First-principles data

Within r2SCAN+U, the Ruddlesden-Popper Sr₃Fe₂O₆(103) surface (outermost layer Sr, subsurface 2 O) is found to have an outward displacement of the outermost Sr atoms relative to the slab centre of -0.35 Å.
the TaVO₅(001) surface (P4/n) (outermost layer O (out of 5 O), subsurface Ta, 4 O (out of 5 O) and 2 V) was studied in r2SCAN meta-GGA, where its outward displacement of the outermost O atoms relative to the slab centre equals 0.17 Å.
The (010) surface of Ba2YCu3O7 (Pmmm) (ending in Ba2YO3 over Cu3O4) was studied in r2SCAN meta-GGA, where its work function φ equals 2.28 eV. Measurements on Ba2YCu3O7 (Pmmm) find a work function of 6.1 eV (approximate).
Within r2SCAN+rVV10 with HSE06 band edges, a Cu monovacancy (V_{Cu}) in Cu₂In₂Te₃S (C2) (in the growth limit that most favours this defect) is found to have a ΔEf(q = 0) with the Fermi energy at the VBM of 0.49 eV and a ΔEf(q = -1) with the Fermi energy at the VBM of 0.53 eV.
An O monovacancy (V_{O}) in inverse spinel MgGa₂O₄ (Imma) (8i site at (0.24, 0.25, 0.0), under the growth conditions most favorable for the defect) was studied in r2SCAN with HSE06 band edges (remark: further charges may be stable), where its ΔEf(q = +2) with the Fermi energy at the VBM equals -3.99 eV, its ΔEf(q = +1) with the Fermi energy at the VBM equals -1.10 eV and its ΔEf(q = 0) with the Fermi energy at the VBM equals 1.87 eV.
Within r2SCAN with HSE06 band edges, an O dopant on a P site (O_{P}) in CaGa₂P₂ (P6₃/mmc) (in the growth limit that most favours this defect) (remark: further charges may be stable) is found to have a ΔEf(q = +1) with the Fermi energy at the VBM of 2.69 eV, a ΔEf(q = 0) with the Fermi energy at the VBM of 2.51 eV, a ΔEf(q = -1) with the Fermi energy at the VBM of 2.52 eV and a ΔEf(q = -3) with the Fermi energy at the VBM of 3.17 eV.
Within r2SCAN with HSE06 band edges, O vacancy in MgCd2ZnO4 (Imma) (site 8i at 0.23 0.25 0.49) (remark: further charges may be stable) is found to have a number of unpaired spins in charge state +2 of 0.00, a number of unpaired spins in charge state +1 of 1 and a number of unpaired spins in charge state 0 of 0.00.
Within r2SCAN meta-GGA, the Sr₃AlHO₄(112) surface (I4/mcm) (outermost layer half a plane of Sr₄O₂, subsurface 2 O) is found to have an outward displacement of the outermost O atoms relative to the slab centre of -0.22 Å.
The (010) surface of YCuO3 (Pnma) (ending in half a plane of Cu over O, from the bulk band edges) was studied in HSE06 hybrid DFT, where its E_vac − E_CBM equals 6.50 eV.
A Ni dopant on a Ge site (Ni_{Ge}) in Sr₃GeO₅ (P4/ncc) was studied in r2SCAN with HSE06 band edges (remark: further charges may be stable), where its emission FWHM at 300 K for hole capture in charge state -2 equals 0.65 eV.
A neutral Al monovacancy (V_{Al}) in L12 LuAl₃ (Al-rich growth conditions) was studied in r2SCAN meta-GGA, where its formation energy equals 1.53 eV.
Within r2SCAN with HSE06 band edges, interstitial Ag in Ag2SiSe3 (P21/c) (in the growth that favours it most) is found to have a ΔEf(q = +1) with the Fermi energy at the VBM of -0.43 eV, a ΔEf(q = 0) with the Fermi energy at the VBM of 1.23 eV and a ΔEf(q = -1) with the Fermi energy at the VBM of 3.66 eV.
the CuCd₂(PO₄)₂(001) surface (P-1) (outermost layer O, subsurface O and Cd) was studied in r2SCAN meta-GGA, where its surface formation energy equals 0.46 J/m^2.
the DyBi₂O₄Br(001) surface (P4/mmm) (outermost layer half a plane of Br, subsurface Bi) was studied in r2SCAN meta-GGA (remark: 4f levels left out), where its average surface stress (fxx + fyy)/2 (positive in tension) equals 0.3 N/m.
Within r2SCAN meta-GGA, the quaternary Heusler CrFeCoGa(111) surface (outermost layer half a plane of Fe, subsurface Cr and, on the other side, outermost layer half a plane of Fe, subsurface Ga) is found to have an average surface energy of 2.48 J/m^2 and an average tensile surface stress (τ11 + τ22)/2 of 1.3 N/m.
Within HSE06 hybrid DFT, Nb on Hf's site next to Zr on Hf's site in monoclinic HfO2 (P21/c) is found to have a charge-state transition level (1+/0) referenced to the VBM of 3.75 eV, a charge-state transition level (1+/0) under the CBM of 1.94 eV, a charge-state transition level (0/1−) referenced to the VBM of 4.49 eV and a charge-state transition level (0/1−) under the CBM of 1.20 eV.